{"compound": "rhombohedral Bi", "system": "substitutional Rh, substitution level 1/32", "method": "r2SCAN", "lattice constant a [Å]": 4.480, "lattice constant c [Å]": 12.21, "mean distance from the doped site to its 6 nearest neighbours [Å]": 2.885, "change in volume per atom [%]": -3.844}
{"compound": "SbSeO", "space_group": "C2, no. 5", "method": "rVV10", "bulk modulus [GPa]": 24}
{"compound": "Co3AlCu3", "space_group": "Cm", "method": "v2-sregTM", "magnetic moment [μB/atom]": 0.72}
{"compound": "LuLaO₂", "space_group": "R-3m, no. 166", "system": "(11-20)-oriented surface, t_film = 6.7 Å", "method": "WC", "computed band gap [eV]": 0.00}
{"compound": "Mg₂LaPd", "space_group": "Cmcm, no. 63", "system": "(100)-oriented surface, t_film = 10.7 Å", "method": "r²SCAN+SOC", "work function [eV]": 3.21}
{"compound": "CsAgCl₂", "space_group": "P4/nmm, no. 129", "system": "(100)-oriented surface, t_film = 7.4 Å", "method": "PBEsol", "computed smallest direct gap [eV]": 2.675}
{"compound": "V12CuGe3", "space_group": "Pmmm", "system": "neutral V vacancy (site 1 of 5), 32-atom cell, from the pure elements", "method": "r2SCAN", "formation energy [eV]": 2.02}
{"compound": "Sc₄AuGa₃", "space_group": "P4/mmm, no. 123", "method": "PBEsol", "remark": "without LO-TO splitting", "highest zone-center phonon [cm-1]": 248}
{"compound": "Co₁₁Pd₃", "space_group": "P3m1, no. 156", "system": "Zn on the Co site (site 9 of 11), with 3.03% zinc", "method": "TM", "density of states within about 0.4 eV of the Fermi level [states/eV per atom]": 0.831, "spin polarisation near the Fermi level [%]": -61.35, "net spin moment of the cell [μB]": 57.48, "largest spin moment on one atom [μB]": 1.825}
{"compound": "AgCu₄Al₃", "space_group": "Pmma, no. 51", "system": "neutral Al antisite on the Ag site, 32-atom supercell, referenced to the pure elements", "method": "MACE-MPA-0 (machine-learned potential)", "formation energy [eV]": -0.32}
{"compound": "Sc₅In₄Ga", "space_group": "P4/mmm, no. 123", "method": "SevenNet-0 (machine-learned potential)", "bulk modulus [GPa]": 71}
{"compound": "In₃Ga₃PSb₅", "space_group": "Pmm2, no. 25", "system": "neutral In vacancy defect (next to 4 Sb), simulation box of 24 atoms", "method": "PBEsol", "density of states within about 0.4 eV of the Fermi level [states/eV per atom]": 0.351}
{"compound": "RbSrSb", "space_group": "P4/nmm, no. 129", "system": "(100)-oriented surface, t_film = 14.0 Å", "method": "LDA", "computed smallest direct gap [eV]": 0.731}
{"compound": "BaSrTe₂", "space_group": "R-3m, no. 166", "system": "neutral Te vacancy defect, simulation box of 28 atoms", "method": "PBEsol", "remark": "doubtful: the moment doesn't fit the electron count, so bands are partly filled on this k-mesh", "net spin moment of the cell [μB]": 0.989, "largest spin moment on one atom [μB]": 0.029}
{"compound": "TaGeSb", "space_group": "P4/nmm", "system": "(100) surface, 7.4 Å film", "method": "HISS+SOC", "density of states within about 0.2 eV of the Fermi level [states/eV per atom]": 0.559}
{"compound": "YbNi2Si2", "space_group": "I4/mmm", "system": "Ag substituting for Ni, 1 in 10", "method": "PBEsol", "remark": "doubtful: the average over energy may be far from the value at the Fermi level itself, and can even change the other way", "density of states within about 0.4 eV of the Fermi level [states/eV per atom]": 2.567}